DFT results

[PET-OMAD-S (machine-learned potential)] Si2W [Immm, orthorhombic], point defect In_Si, -0.5% (100) epitaxial strain, dopant fraction 1/18: substitution energy E_sub = 2.58 eV
[LDA] HfN2Nb [P-3m1, trigonal], point defect v_N[0] (next to 6 Hf), 32-atom supercell: DOS near E_F (about ±0.4 eV) = 0.301 states/eV per atom
[HSE06] BiSbSeTe2, Si substituting for Sb in a sheet, 1 in 4: largest atomic spin magnetic moment = 0.159 μB
[PET-OMat-S (machine-learned potential)] GeIn2Te4 [R-3m, rhombohedral], two-dimensional crystal, thickness 1 layer (remark: doubtful: it includes the strain energy of another functional's geometry): ΔH_f = -0.20 eV atom⁻¹
[revTPSS] GeSeSn2Te2 [P3m1, trigonal], (11-20) slab, 4.3-Å-thick slab: IP = 4.68 eV
[GGA-PBEsol] ordered Hf0.75Zr0.25O2 [I-42m, tetragonal] (remark: doubtful: it includes the strain energy of another functional's geometry): mixing energy relative to ZrO2 and HfO2 in the P42/nmc structure = 0.170 meV atom⁻¹
[HSE06] SnGeSTe [R3m], (11-20) surface, 4.2 Å film: IP = 5.22 eV
[PBE0@PBE] SrZnPF [P4/nmm], (100) surface, 8.1 Å film: theoretical min. direct gap = 2.731 eV